Crystal; Space group; System; Functional; Remark; Result
Pca2₁ ZrO2 with 6.25% Sr on cation sites, compensated by vacancies on 3.12% of O sites; -; (111) film at 0% biaxial strain, one quasi-random Zr30Sr2O62 cell, uniform polarization reversal with oxygen crossing the cation planes, through Pbcm; r2SCAN+rVV10; "this method missed its lab check; real films switch at far lower fields"; "intrinsic coercive field from the path's steepest slope (forward) 16.0 MV/cm; intrinsic coercive field from the path's steepest slope (backward) 14.9 MV/cm"
θ-Al2O3; C2/m, no. 12; O vacancy, on the O site with 3 Al neighbours at a mean 1.79 Å, net spin 1 μB at charge +1 and 0 μB at charge 0, in a metastable form at charge +1; HSE06 hybrid DFT; "one charge is never the lowest (negative U); such values missed their lab check"; "emission width at 0 K (electron capture at charge +1) 0.73 eV; emission width at 0 K (hole capture at charge 0) 0.71 eV"
homogeneous gas-phase protolytic reaction between Ti(CH3O)F3 and CH3OH producing Ti(CH3O)2F2 and HF; -; -; transition-state theory with Eckart tunneling on PBE0-D3(BJ)//ωB97X-D3(BJ); the same calculation in ωB97M-V missed its lab check on rates; "log10 of the rate constant in cm³ molecule⁻¹ s⁻¹ (100 °C, high-pressure limit) -17.2; log10 of the rate constant in cm³ molecule⁻¹ s⁻¹ (200 °C, high-pressure limit) -16.5; log10 of the rate constant in cm³ molecule⁻¹ s⁻¹ (300 °C, high-pressure limit) -16.1; log10 of the rate constant in cm³ molecule⁻¹ s⁻¹ (400 °C, high-pressure limit) -15.8"
AbC BaC structure of the antiparallel (AP) bilayer with CdCl2 above ZrSe2; -; sites lettered from the bottom, anions in capitals, strained to a common lattice; DFT-LDA; not checked against measurements; computed band gap 0.3 eV
a-SiO2 (4.1 OH/nm²); -; "band of the bend of OH bonded to Ru and Si (mixed with the bend of OH bonded to Si; one mode per cell) at the reacting site before the step O-H* + O-Ru(EtCp)* → (O)2Ru* + EtCpH (earlier: Ru(EtCp)(dmpd) binds at O-H and loses dmpd as Hdmpd; dmpd = 2,4-dimethylpentadienyl), 1.5 nm² cell"; r2SCAN+rVV10; one small patch, and a learned potential made the glass; share of the named motion in the band 57 %
amorphous 3:1:1 indium-gallium-zinc oxide; -; "Zn atom (bonded to 4 O; 2.89 Å from the defect) at an O vacancy holding one H (charge +1; as H on metal; the missing O was bonded to 3 In and 1 Zn; nearest metals In at 2.1 Å, In at 2.2 Å, Zn at 2.6 Å, In at 2.7 Å and Zn at 2.9 Å)"; r2SCAN meta-GGA; "not checked against measurements; a learned potential made the glass; without the cell's charged background, about 0.2 eV higher per unit of positive charge; with the core hole its sign may differ"; "initial-state Zn 1s binding-energy shift (relative to its element's mean in the defect-free film) 0.15 eV; initial-state Zn 1s binding-energy shift (relative to the same atom without the defect) 0.01 eV"
SiO2/Si3N4; -; "N atom (bonded to 3 Si at 1.75 to 1.90 Å; 3.2 Å from the defect's centre; 3.1 Å into the amorphous Si3N4 from the interface) at an O vacancy (charge 0; 0.3 Å into the amorphous Si3N4 from the interface) in a stack"; r2SCAN ΔSCF on HSE06 geometries; "atoms' shifts narrowly missed their lab check; one small model of the interface"; core-level N 1s binding-energy shift (relative to the same atom without the defect) -0.01 eV
3-atom Fe cluster on the bare (001) surface of tetragonal, β-Mo2N-type W2N; -; lowest form found, including any reaction with the surface; DFT (PBEsol); "the same calculation in r2SCAN+rVV10 missed its lab check; it reacts with the surface, and a lower structure may well be missing; its magnetic state differs between methods; the surface is metastable, as it has a lower form"; "binding energy per atom against isolated adatoms (positive if bound) 0.11 eV; energy per atom relative to the bulk metal -0.16 eV; binding energy per atom against free atoms (positive if bound) 5.82 eV"
reaction Me-amd* → CH3CNCH3* + CH3N* on Al-terminated Ni2Al3(10-11); -; Me-amd: N,N'-dimethylacetamidinate; r2SCAN+rVV10//rev-vdW-DF2; the same calculation in rev-vdW-DF2 missed its lab check; activation barrier from the adsorbed reactant 0.67 eV
a-Zr2Al2O7; -; one Ne atom, at one cell's lowest site, centred 2.26 Å from the nearest atom of the undisturbed glass, closest contact Ne to O 2.45 Å; r2SCAN on r2SCAN+rVV10 geometries; "not checked against measurements; a learned potential made the glass"; solution energy (from the free gas, negative if bound) 0.43 eV
V_Ga near the HfO2/GaN(0001) interface; -; 3.5 Å into the GaN from interface 1, the Ga face, (0001), of GaN against HfO2, at a site bonded to 4 N, Fermi level at the VBM of GaN, against α-Ga; HISS; "one site in one model; includes a wider rearrangement of the stack; a hybrid's energy for a metal is a doubtful reference; not checked against measurements"; formation energy (charge +1) 5.73 eV
a shorted capacitor of polar (Pca21) ZrO2 (111) between Ru(0001) electrodes; -; 6 cation planes thick, hcp Ru strained to fit the film, abrupt single-domain model, polarization counted from cubic fluorite, with 1/2 O added for each outermost cation at its top interface, polarized toward the top interface; PBEsol on r2SCAN+rVV10 geometries; not checked against measurements; shift of the top interface's electron barrier from the stoichiometric interface's 0.32 eV